Computed values

Crystal, Symmetry, System, Functional, Remark, Magnetization integrated within the sphere around each topmost Cr atom [μ_B]
TbCrO4, I41/amd, "(100) slab, terminated by O over TbCrO2", r2SCAN meta-GGA, 4f moments left out, 0.64